Simulation summary

DFT-r2SCAN gives YCu6O8Cl (Fm-3m) an O quadrupolar coupling constant CQ (absolute value) of 7.68 MHz and a max. NQR freq. (O) of 2.27 MHz. DFT-r2SCAN predicts that Co2RuIr (I-4m2) has a CIE 1976 lightness of 85, a CIELAB a* (+ red, − green) of 0.00, a b* of -4 and a colour coordinate C* (CIELAB) of 4. DFT-r2SCAN gives MnAu3 (P4/mmm, #123) a ρλ along the worst axis of 13.9 ×10⁻¹⁶ Ω m². DFT-r2SCAN gives Y2ScPd (P4/mmm, #123) an unscreened Drude plasma frequency ħω_p of 3.46 eV, a lowest bare plasma energy over all polarisations of 2.84 eV, a lowest-energy plasmon of 11.72 eV, a localized surface plasmon resonance quality factor −ε1/ε2 at 633 nm of 0.40, an absorptance averaged over the solar spectrum in the opaque limit of 44 % and a luminous transmittance T_lum for a 10 nm thin film of 37 %.